Co2NiCu [P3m1], (11-20) surface, 6.2 Å film; PBEsol; work function 4.59 eV